First-principles data

| Formula | Space group | System | Theory | Remark | Result |
|---|---|---|---|---|---|
| monoclinic GeSi2Sn | Cm | +1% [100] uniaxial strain | DFT (PBEsol) | - | volume 23.8 Å3/atom |
| rhombohedral BiSb3SeTe5 | R3m | +1.5% [1-100] uniaxial strain | r2SCAN+D4 | doubtful: the gap is so narrow that the bands may be crossed or inverted | calculated minimum direct energy gap 0.143 eV |